Calculated properties

Within r²SCAN+rVV10, Ge3I5La6 [C2/m, No. 12] (remark: metallic, and in good metals electrons carry most of the heat) is found to have a bulk over shear modulus of 1.71, a longitudinal sound speed of 3.21 km/s, a transverse sound speed of 1.84 km/s, a mean sound speed of 2.04 km/s, a Debye temperature of 184 K and a minimum lattice thermal conductivity of 0.35 W/(m K).
Within r²SCAN, WNi6Ir [Fmmm] is found to have a mean Bader basin volume (W) of 13.0 Å³, a mean Bader basin volume (Ni) of 10.6 Å³ and a mean Bader basin volume (Ir) of 15.9 Å³.
Within r²SCAN+rVV10, C10H12Co2N2O10 [P21/c, No. 14] is found to have a volume of 10 Å³/atom.
TiTaFeIr [F-43m] was studied in r²SCAN, where its mean Bader charge (Ti) equals 1.46 e, its mean Bader charge (Ta) equals 1.15 e, its mean Bader charge (Fe) equals -0.43 e and its mean Bader charge (Ir) equals -2.19 e.